r2SCAN+rVV10 predicts that the reaction Al-O + H2O → Al-OH + H-O of one molecule with one Al-O bond in amorphous LaAlO₃ network (at a 1.78 Å scissile bond chosen as representative, where the attacked aluminum has 4 O ligands and the leaving oxygen binds 2 Al and 1 La at 114° and 122° to the bond) (remark: a learned potential made the glass; other bonds change too) has a zero-point correction to the energy of the molecule beside the bond before it reacts (relative to the free gas and the empty glass) of 0.14 eV and a zero-point correction to the reaction energy (from the free gas and the empty glass) of 0.11 eV.